{"compound": "reaction Ir(EtCp)(chd)* → Ir(chd)* + (EtCp)* on Ir(211) precovered with 1.6 (EtCp) per nm²", "system": "1.82 nm² cell, chd: 1,3-cyclohexadiene", "method": "RPBE//rev-vdW-DF2", "remark": "the barrier may be far too high, as the path may not begin at the reactant's lowest pose", "apparent activation barrier, referenced to the gas-phase reactant [eV]": 2.13}
{"compound": "(CH3)3CNH2* dissociation to CH3C(CH2)(CH3)NH2* + H* on F/Ru(0001) with 11.8 F atoms/nm²", "system": "cell cross-section 1.02 nm^2", "method": "optB88-vdW//rev-vdW-DF2", "remark": "the same calculation in rev-vdW-DF2 missed its lab check on clean surfaces' barriers; the barrier may be too high, as the path starts above the reactants' lowest state; any barrier to entering the layer is left out", "apparent activation barrier, referenced to the gas-phase reactant [eV]": -0.53}
{"compound": "dissociation of adsorbed H2O2 into adsorbed OOH and H on CH2CHCHCH2-precovered Mo(110) (1.8 CH2CHCHCH2 per nm²)", "system": "cell cross-section 1.12 nm^2", "method": "RPBE//rev-vdW-DF2", "remark": "the layer has a lower arrangement that the search missed; only an estimate, as no saddle converged; a reactant or product has no intact minimum", "apparent activation barrier, referenced to the gas-phase reactant [eV]": 0.21}
{"compound": "formation of CH3N(CH2)NH2* and H* from (CH3)2NNH2* on the Rh(111) slab with EtCp preadsorbed at a surface density of 1.9 nm⁻²", "system": "cell cross-section 1.57 nm^2", "method": "RPBE//rev-vdW-DF2", "remark": "any barrier to entering the layer is left out", "apparent activation barrier, referenced to the gas-phase reactant [eV]": 1.07}
{"compound": "decomposition of adsorbed MoO2Br2 to adsorbed MoOBr2 and adsorbed O on silicon-terminated tetragonal MoSi2(112) with 12.1 preadsorbed oxygen atoms per square nanometer", "system": "cell cross-section 1.24 nm^2", "method": "optB88-vdW//rev-vdW-DF2", "remark": "the same calculation in rev-vdW-DF2 missed its lab check on clean surfaces' barriers; the layer has a lower arrangement that the search missed; the surface itself rearranges; may include a further rebuilding of the surface; any barrier to entering the layer is left out; only an estimate, as no saddle converged", "apparent activation barrier, referenced to the gas-phase reactant [eV]": -1.08}
{"compound": "dissociation of adsorbed NiCl2 into adsorbed NiCl and Cl on Al/Ni-terminated NiAl(110) with 12.8 preadsorbed Al atoms per nm²", "system": "cell cross-section 0.94 nm^2", "method": "rev-vdW-DF2", "remark": "this method missed its lab check on clean surfaces' barriers", "apparent activation barrier, referenced to the gas-phase reactant [eV]": -4.04, "coverage-induced shift of the transition-state energy from its clean-surface value, both relative to the gas phase [eV]": -1.17}